DFT results

Task: estimate the transition-state theory on r2SCAN+rVV10 result for the reaction Mo(PhEt)2 → C16H19Mo* + H* (by C-H scission; Mo(PhEt)2 = bis(ethylbenzene)molybdenum) at a full inhibitor layer of (dimethylamino)trimethylsilane (bound by SiMe3(NMe2) → SiC5H14N* + ½ H2; 2.0 per nm²), less one molecule per cell, on clean Mo(110) surface (supercell area 1.54 nm², p_gas = 10 Pa) (remark: not checked against measurements; a structure isn't fully relaxed; assumes that the H is carried off; with estimated vibrations).
Answer: log10 of the net rate per site in s⁻¹, ignoring competing reactions (150 °C) 4.2, log10 of the net rate per site in s⁻¹, ignoring competing reactions (250 °C) 4.1 and log10 of the net rate per site in s⁻¹, ignoring competing reactions (350 °C) 4.1

Q: What does LDA give for Ce-substituted Pca2₁ HfO2, 6.25% of cation sites (single-domain (001) epitaxial film at -3% in-plane biaxial strain, single Hf30Ce2O64 SQS, 1 ∥ long axis, 3 ∥ polarization defined relative to the fluorite phase) (remark: not checked against measurements)?
A: The elastic constant C11 is 493 GPa, the elastic constant C22 is 416 GPa, the elastic constant C33 is 451 GPa, the elastic constant C23 is 175 GPa, the elastic constant C13 is 173 GPa and the elastic constant C12 is 234 GPa.

Task: estimate the ωB97M-V//ωB97X-D3(BJ) result for the dissociation of rearranged AuBr3⁺ into AuBr2 and Br⁺ in the gas phase (remark: not checked against measurements; includes a large, rough spin-orbit shift).
Answer: dissociation energy at 0 K 3.60 eV

Q: What does r2SCAN give for the coincidence interface of Cu(111) with two sheets of graphene (12:13 interface supercell, layers twisted by 16.1°, graphene lattice strained -1.5% and -1.5%) (remark: not checked against measurements; an idealized interface)?
A: The work of cleaving inside the Cu, leaving its interfacial layer attached is 2.72 J/m².

Task: estimate the r2SCAN+rVV10 result for a gain peak (mostly the Ge-H stretch of GeH bonded to two Si) in the infrared difference spectrum (after less before, reacting groups only, field normal to the surface, 20 cm-1 line width) of the step Cl* + H* → HCl(g) (with both atoms from the first of two neighbouring top atoms that aren't dimerised (SiH-Cl and GeH-H); each site atom also has an outer H) on otherwise H-passivated Si(001)-(2×1) surface (slab model with a cell area of 2.4 nm²) (remark: the product may have lower forms).
Answer: harmonic wavenumber 2062 cm-1

Q: What does PBE0-D3(BJ) give for the gas-phase reaction Si(GeH3)(NMe2)3 → Si(NMe2)3 + GeH3?
A: The Si-Ge distance to the leaving ligand in the reactant is 2.390 Å, the total Wiberg-Mayer bond order to the leaving ligand is 0.86, the relaxed force constant of the bond that breaks is 150 N/m, the Bader charge on the leaving ligand in the reactant is -0.36 e and the electronic dissociation energy to unrelaxed fragments is 320 kJ/mol.

Q: What does rev-vdW-DF2 give for Si-terminated MnP-type RhSi(011) with Zn substituted for one Rh atom 0.8 Å below the surface (c > a > b cell setting)?
A: The height of Zn above the clean surface's top atoms is -0.56 Å, the displacement of Zn from the lattice site is 0.29 Å, the distance from Zn to the nearest Si is 2.45 Å, the distance from Zn to the nearest Rh is 2.73 Å, the Bader charge of Zn is 0.27 e and the largest displacement of a host atom is 0.26 Å.

Q: What does transition-state theory on optB88-vdW//r2SCAN+rVV10 give for the reaction Hf(NO3)4 → HfN4O12* (with its ring open) at a full inhibitor layer of acetic acid (bound by AcOH → C2H3O2* + ½ H2; 7.6 per nm²) on clean Ru(0001) surface (supercell area 1.57 nm², p_gas = 10 Pa) (remark: not checked against measurements; an inhibitor lifts off the surface, over an unknown barrier; includes a rearrangement of the surface; the inhibitors move aside, over an unknown barrier; with estimated vibrations)?
A: The log10 of the reaction probability per collision (250 °C) is -0.7.

Q: What does PBE0-D3(BJ)//ωB97X-D3(BJ) give for the gas-phase dissociative ionization e⁻ + InCl(NMe2)2 → In(NMe2)2 + Cl⁺ + 2 e⁻ (remark: not checked against measurements)?
A: The thermochemical threshold energy at 0 K is 16.91 eV.

Q: What does PBEsol give for the band of the O-H stretch of hydrogen-bonded OH bonded to Si (the lower in wavenumber of 2 such; one mode per cell) at the reacting site before the step O-SiHCl2* + H2O → O-SiHCl(OH)* + HCl (earlier: SiHCl3 binds at O-H and loses Cl as HCl) on OH-terminated amorphous SiO2 (4.1 OH nm⁻²) (slab model with a cell area of 1.5 nm²) (remark: one small patch, and a learned potential made the glass)?
A: The mean length of the stretching bonds is 1.002 Å.

Task: estimate the PBEsol result for the step along [1-10] on the (110) surface of W (Im-3m) (unreconstructed, one layer high, from the vicinal (5 5 -2) surface with terraces 7.9 Å wide, for the W atom with 13 neighbours within 3.28 Å).
Answer: outward displacement from the bulk site (normal to the vicinal surface) 0.08 Å, mean change in its bond lengths from the bulk -0.5 % and centre of its occupied d states (relative to the Fermi level) -2.85 eV

Task: estimate the PBEsol result for a Br_Ge center in diamond-cubic Ge (in the q = +1 charge state) (remark: rough, as its electronic state depends on the k-points).
Answer: distance from Br to Ge (the 4 nearest Ge) 2.76 Å

Task: estimate the DD-PBE0 on HSE06 geometries result for interstitial O in HfZrO4 (Pc) (polar orthorhombic phase, Hf and Zr in alternate (001) planes, charge +1, spin 1/2, about C1 symmetry, nucleus: Zr with 7 O at 2.03 to 2.28 Å, 4.57 Å from the atom with the most spin) (remark: this charge is never the stable one; the isotropic part lacks core polarization).
Answer: axial ⁹¹Zr hyperfine coupling b (A∥ = a + 2b) -0.76 MHz

Task: estimate the CCSD(T)//ωB97X-D3(BJ) result for gas-phase ReO⁺ production via e⁻ + ReO(OH) → ReO⁺ + OH + 2e⁻ (remark: not checked against measurements; some of this molecule's thresholds have a large triples correction; a ground state's spin is unsure).
Answer: thermochemical threshold energy at 0 K 13.43 eV

Q: What does r2SCAN give for one I atom captured by the Sc monovacancy in cubic Al3Sc (Pm-3m, no. 221) (remark: not checked against measurements; the small cell strains the interstitial, raising its energy)?
A: The log10 of the vacancies per host atom needed to trap half of the I (100 °C) is -34.0, the log10 of the vacancies per host atom needed to trap half of the I (400 °C) is -19.3 and the log10 of the vacancies per host atom needed to trap half of the I (800 °C) is -12.5.

Q: What does ωB97X-D3(BJ) give for gaseous CH3CF=CH2⁺ (doublet, cation of: 2-fluoropropene)?
A: The Hirshfeld charge on the CH2 group is 0.40 e, the Hirshfeld charge on the C atom that bears no H is 0.24 e, the Hirshfeld charge on the F atom is 0.07 e, the Hirshfeld charge on the CH3 group is 0.29 e, the Hirshfeld spin population on the CH2 group is 0.60 and the Hirshfeld spin population on the C atom that bears no H is 0.24.

Q: What does ωB97M-V/C-PCM//B3LYP-D4 give for the aqueous cleavage of the Si-O bond of Si(CH3)3-OSiH3 (a cluster model of a low-k organosilicate) by HF with acetic acid (adduct-free direct pathway, 1 M etchant as a preformed complex, 3 added explicit waters) (remark: this method missed its lab check)?
A: The Gibbs energy barrier at 25 °C (largest rise from the reactants or any minimum reached first) is 108.7 kJ/mol and the log10 of the Eyring rate per bond in s⁻¹ (25 °C, 1 mol/L of preassociated etchant) is -6.2.

Task: estimate the transition-state theory on ωB97M-V//r2SCAN+rVV10 result for the reaction [C2H3O2]* + TiCl4 → Cl* + [C2H3O2]TiCl3* at a full inhibitor layer of acetic acid (bound by AcOH + OH* → C2H3O2* + H2O; 4.1 per nm²), less one molecule per cell, on a-TiO2 with a surface OH coverage of 4.1 per nm² (supercell area 1.46 nm², p_gas = 10 Pa) (remark: not checked against measurements; one patch of a glass that a learned potential made; the product can fall back, so it assumes a further step that takes 1 s; with estimated vibrations).
Answer: log10 of the net rate per site in s⁻¹, ignoring competing reactions (150 °C) -5.3, log10 of the net rate per site in s⁻¹, ignoring competing reactions (250 °C) -6.6 and log10 of the net rate per site in s⁻¹, ignoring competing reactions (350 °C) -7.7

Q: What does LDA give for polar orthorhombic (Pca21) Hf0.5Zr0.5O2 with V on 6.25% of the cation sites and N on 3.12% of the anion sites (stress-free, one quasi-random Hf15Zr15V2O62N2 cell, single domain, axis 1 the long one and 3 along the polarization as counted from fluorite) (remark: not checked against measurements)?
A: The elastic constant C11 is 241 GPa, the elastic constant C22 is 340 GPa, the elastic constant C33 is 335 GPa, the elastic constant C23 is 84 GPa, the elastic constant C13 is 40 GPa and the elastic constant C12 is 69 GPa.

Q: What does r2SCAN on r2SCAN+rVV10 geometries give for an F atom (bonded to B, and to Zn of the surface) of intact adsorbed BF3 on bare amorphous InGaZnO4 (coverage 0.86 per nm²) (remark: one small patch, and a learned potential made the glass)?
A: The Bader charge of F (ground state) is -0.83 e, the Bader charge of F (with the core hole, counting its charge) is -0.05 e and the adsorbate's gain of Bader electrons with the core hole (which overstates the charge transfer) is 0.17.

Q: What does PBEsol on HSE06 geometries give for a Si dangling bond (backed by three Si, a centre of the Pb family) (charge 0; spin moment 1 μB; 0.9 Å into the Si from the interface; nearest its centre are Si at 0.0 Å, Si at 2.3 Å and Si at 2.3 Å) in a stack of Si(110) with an overlayer of SiO2 (remark: atoms' shifts narrowly missed their lab check; one small model of the interface)?
A: The initial-state Si 2p binding-energy shift caused by the defect (one atom 3.8 Å from the defect's centre) is 0.00 eV and the initial-state O 1s binding-energy shift caused by the defect (mean over 2 atoms 3.8 Å from the defect's centre) is 0.00 eV.

Q: What does HSE06 (relaxed in HSE06) give for nitrogen substituting for oxygen in amorphous indium gallium oxide with In:Ga = 1:2 (3-fold O site, pre-defect distances 1.84/1.88 Å to Ga and 2.17 Å to In) (remark: a learned potential made the glass; not checked against measurements, and a related check on crystals missed; the RPA puts such levels lower in energy; one site in one model; includes a lasting rearrangement of the glass)?
A: The transition level below conduction band (+1/-1) is 0.84 eV.

Q: What does HSE06 give for a vacancy of N next to interstitial H in BN (F-43m) (in its lowest form at each charge) (remark: not checked against measurements)?
A: The transition level above the valence band top at a hydrostatic volume change of -1.5% (+1/0) is 3.365 eV, the transition level above the valence band top at a hydrostatic volume change of +1.5% (+1/0) is 3.426 eV, the transition level above the valence band top at +2% biaxial strain in the (001) plane in the most favourable orientation (+1/0) is 3.286 eV, the transition level above the valence band top at -1% strain under uniaxial stress along [110] in the most favourable orientation (+1/0) is 3.261 eV and the transition level above the valence band top at +1% strain under uniaxial stress along [110] in the most favourable orientation (+1/0) is 3.300 eV.

Q: What does LAK ΔSCF on r2SCAN geometries give for a hydroxyl's O at interstitial H (charge +1) in Ga2O3 (amorphous) (remark: a learned potential made the glass; without the cell's charged background, about 0.2 eV higher per unit of positive charge; some sites include a lasting rearrangement of the glass)?
A: The core-level O 1s binding-energy shift (relative to its element's mean in the defect-free film, mean over 16 sites) is 1.48 eV, the core-level O 1s binding-energy shift (relative to its element's mean in the defect-free film, lowest of 16 sites) is 0.84 eV and the core-level O 1s binding-energy shift (relative to its element's mean in the defect-free film, highest of 16 sites) is 2.05 eV.

Task: estimate the PBE0-D3(BJ)//ωB97X-D3(BJ) result for the gas-phase dissociative ionization e⁻ + Ru(iPrCp)2 → Ru(iPrCp)⁺ + iPrCp + 2 e⁻ (remark: not checked against measurements).
Answer: thermochemical threshold energy at 0 K 11.38 eV

Task: estimate the r2SCAN+rVV10//rev-vdW-DF2 result for OC(O)CC(O)CFO_ads on copper (111) (remark: the same calculation in rev-vdW-DF2 missed its lab check; some starts fell apart, so it may be short-lived).
Answer: formation energy (against H2O(g), CH4(g), HF(g) and H2(g)) 8.83 eV

Task: estimate the ωB97M-V/SMD//B3LYP-D4 result for Ti(OH)3–NH2 in aqueous solution (before any attack on the bond shown by the dash, its lowest tautomer has a proton moved).
Answer: Ti-N Wiberg bond order (bond to the leaving group) 0.42, intrinsic atomic orbital charge on the central Ti 1.43 e, intrinsic atomic orbital charge on the leaving N -0.80 e, HOMO energy -11.092 eV and LUMO energy (may be a diffuse state) 0.663 eV

Task: estimate the scalar-relativistic Hartree-Fock result for an isolated Mg⁰–Zr⁰ atom pair (spin-polarized (unrestricted), lowest state found) (remark: unlike r2SCAN's).
Answer: net number of unpaired spins (1.6 Å apart) 4

Task: estimate the r2SCAN result for an In atom (bonded to 6 O; 2.57 Å from the defect) at an O vacancy (charge +2; the missing O was bonded to 3 In and 1 Zn; nearest metals Zn at 1.7 Å, In at 2.6 Å, In at 2.7 Å, In at 2.8 Å and Zn at 3.2 Å) in a-In-Zn-O (cation ratio In:Zn = 1:3) (remark: not checked against measurements; a learned potential made the glass; includes a lasting rearrangement of the glass; without the cell's charged background, about 0.2 eV higher per unit of positive charge; with the core hole its sign may differ).
Answer: initial-state In 1s binding-energy shift (relative to its element's mean in the defect-free film) 0.18 eV and initial-state In 1s binding-energy shift (relative to the same atom without the defect) 0.29 eV

Q: What does DD-RSH-CAM give for an Au_Si center in alpha-Si3N4 (P31c, no. 159) (at the 6c position, 4 × N at ⟨d⟩ = 1.74 Å) (remark: spin-orbit coupling matters here, and is left out; less sure for a partly filled d or f shell)?
A: The transition level above valence band (0/-1) is 2.28 eV, the transition level below conduction band (0/-1) is 4.97 eV, the transition level above valence band (-1/-2) is 3.19 eV, the transition level below conduction band (-1/-2) is 4.06 eV, the transition level above valence band (-2/-3) is 4.25 eV and the transition level below conduction band (-2/-3) is 3.00 eV.

Task: estimate the HSE06 result for a F_O center in monoclinic ZrO2 (charge 0, spin 1/2, on the O site with 3 Zr at a mean 2.09 Å, about C1 symmetry, nucleus: Zr with 7 O at 2.03 to 2.29 Å, 3.95 Å from the atom with the most spin) (remark: hardly checked against measurements for such a metal; much of the isotropic part may be the PAW potential's error; the isotropic part is numerically unsure by about 3 MHz; the orbital term is left out, and may be large; the isotropic part lacks core polarization).
Answer: isotropic ⁹¹Zr hyperfine coupling a 6.01 MHz

Q: What does RPBE on rescaled rev-vdW-DF2 geometries give for P in place of one Si atom 0.3 Å below the Si-terminated C49-TiSi2(021) surface (axes a < c < b) (remark: the same calculation in rev-vdW-DF2 missed its lab check on pure metals; the real surface would probably be partly covered by its own adatoms)?
A: The substitution energy (P taken from gaseous PH3 minus 3/2 H2, Si returned to solid Si) is -0.77 eV and the segregation energy (from the like site 5.1 Å deep, negative if this site is favored) is -0.86 eV.